PBEsol predicts that an ordered alloy formed by replacing 1 out of every 16 W atoms with Ta in tungsten (W) in No. 229 (neutral W15Ta supercell, space group Pm-3m, uniaxial tension along [100], transverse stresses relaxed) has a tensile Cauchy stress σ at a strain of 1% of 4.14 GPa, a tensile Cauchy stress σ at a strain of 2.5% of 9.88 GPa, a tensile Cauchy stress σ at a strain of 5% of 18.0 GPa, a tensile Cauchy stress σ at a strain of 7.5% of 24.1 GPa, a tensile Cauchy stress σ at a strain of 10% of 28.1 GPa and a tensile Cauchy stress σ at a strain of 12.5% of 29.7 GPa. r2SCAN+rVV10//rev-vdW-DF2 predicts that atomic Cu adsorbed on Al/Cu-terminated θ-CuAl2(101) (remark: the same calculation in rev-vdW-DF2 missed its lab check) has an E_form relative to bulk Cu of -0.02 eV. RPBE//r2SCAN+rVV10 predicts that the removal of one surface atom as TiF4(g) on F-substituted anatase TiO2(001), with 10.9 O/nm² of the initially bare surface replaced by 2 F per O (1.28 nm^2 surface supercell) (remark: not checked against measurements; a rebuilt layer, which a real surface needn't reach; an upper bound; the starting surface has a lower form) has a ΔE_removal at the most favorable site found, with any ligands drawn from the surface of -0.31 eV. PBEsol ΔSCF on r2SCAN+rVV10 geometries gives a surface Ta atom (bonded to 5 N, and to N of the adsorbate; 0.7 Å below the adsorbate-free surface's top heavy atom) beside intact adsorbed trisilylamine on clean, distorted cubic TaN(100) surface (coverage = 0.65/nm2) (remark: its lab check passed, but had no case like this; the thin slab distorts; the surface is metastable, as it has a lower form; the slab is probably too thin, so it may be 0.4 eV off; at best metastable, as a reacted form is lower; a bond of the surface opens) a ΔBE(Ta 4f7/2) vs. the substrate peak of -0.27 eV.